Formula; Case; Theory; Quadrupole coupling constant C_Q(²⁷Al) [MHz]; Voronoi atomic spin population ρ [electrons]
α-aluminum(III) oxide; Be-for-Al substitution, charge +2, spin 3/2, about C3 symmetry, nucleus: Al with 6 O at 1.83 to 2.00 Å, 2.0 Å from the atom with the most spin; DD-PBE0 on HSE06 geometries; 6.76; -0.016
wurtzite aluminium nitride; pair made of a S-for-N substitution and the Al vacancy, charge -1, spin 1/2, about C1 symmetry, nucleus: Al with 4 N at 1.87 to 1.89 Å, 1.89 Å from the atom with the most spin; r2SCAN on HSE06 geometries; 4.26; 0.001